Formula; System; Theory; Remark; ³¹P Fermi contact hyperfine constant [MHz]; ³¹P dipolar HFC A_dip (A∥ = A_iso + 2A_dip) [MHz]
zinc-blende gallium phosphide; Si_P, charge 0, spin 1/2, about Cs symmetry, nucleus: P with 4 Ga at 2.35 to 2.38 Å, 3.84 Å from the atom with the most spin; PBEsol on HSE06 geometries; "probably depends on the cell's size; sensitive to the k-mesh; the isotropic part lacks core polarization; in a test radical the isotropic part was over 25% off the all-electron value"; 8.68; 9.48